First-principles data

Within r²SCAN, tetragonal EuNi2Si2N (I4/mmm) is found to have an electric field gradient (EFG) V_zz at europium nuclei of 6.13 ×10²¹ V/m², an EFG asymmetry (Eu) of 0.01, a modulus of the europium nuclear quadrupole coupling e²Qq/h of 134 MHz, a maximum europium nuclear quadrupole resonance (NQR) frequency of 40.1 MHz, an electric field gradient (EFG) V_zz at nickel nuclei of -2.78 ×10²¹ V/m² and an EFG asymmetry (Ni) of 0.01. Within r²SCAN, monoclinic Ca3Ga2Sn2 (C2/m) is found to have a bare intraband plasma frequency ħω_p of 3.18 eV, a smallest principal value of unscreened ħω_p of 2.10 eV, a lowest plasmon energy of 12.46 eV, a percentage of solar radiation absorbed by an opaque slab of 51 %, a T_vis of a 10 nm film of 25 % and a width of the photon-energy range with hyperbolic dispersion of 0.33 eV.